DFT results

crystal; symmetry; method; result
LaCoSi3; I4mm; r2SCAN; "shear modulus 75.5 GPa; Young's modulus 187 GPa"
tetragonal Al₂PdS₄; #132; r2SCAN+rVV10; "density 3.25 g/cm³; cohesive energy 4.42 eV/atom"